Calculated properties

DFT-LDA predicts that a sheet of Sb2SeS2 (remark: doubtful) has a CBM depth below vacuum of 4.3 eV.